HfAlC<sub>2</sub> (P4/mmm), (110)-oriented surface, 6.8-Å-thick slab / r2SCAN / average nearest-neighbor distance 2.175 angstrom / film thickness (nucleus to nucleus) 4.554 angstrom / smallest interatomic separation 2.034 angstrom
Ca<sub>2</sub>Rh (I4/mcm), (101)-oriented surface, 9.2-Å-thick slab / PBEsol / WF 2.92 eV
Cd<sub>3</sub>Mg<sub>3</sub>Se<sub>5</sub>Te (Cm) / PET-MAD-S 1.6+D3(BJ) (machine-learned potential) / atomic volume 28.1 Å³/atom
Cd2Ge2As3P (C2) / LDA / mixing enthalpy with respect to I-42d CdGeP<sub>2</sub> and I-42d CdGeAs<sub>2</sub> 2.465 meV per atom